Computed values

1. CSi (space group F$\bar{4}$3m, cubic), Mg on Si's site at the Si core of the 90° Shockley partial, Burgers vector 1/6⟨112⟩, line along ⟨110⟩, glide plane (111), core structure: glide set, with the double-period reconstruction, one defect per 12.3 Å of line: HSE06 on r2SCAN geometries (remark: not checked against measurements) most stable charge state (at the core, Fermi level at mid-gap) 0.00 e, most stable charge state (in the bulk, Fermi level at mid-gap) -1 e, transition level above the bulk valence band (+2/+1, at the core) 0.94 eV, transition level above the bulk valence band (+1/0, at the core) 0.94 eV, transition level above the bulk valence band (0/-2, at the core) 1.96 eV, transition level above the bulk valence band (+1/0, in the bulk) 0.48 eV
2. Si (space group Fd$\bar{3}$m, cubic), Fe on Si's site at the 90° Shockley partial, Burgers vector 1/6⟨112⟩, line along ⟨110⟩, glide plane (111), core structure: glide set, with the single-period reconstruction, one defect per 15.4 Å of line: HSE06 on r2SCAN geometries (remark: not checked against measurements) most stable charge state (at the core, Fermi level at mid-gap) 0.00 e, most stable charge state (in the bulk, Fermi level at mid-gap) -1 e, transition level above the bulk valence band (0/-1, at the core) 0.67 eV, transition level above the bulk valence band (+1/0, in the bulk) 0.11 eV, transition level above the bulk valence band (0/-1, in the bulk) 0.40 eV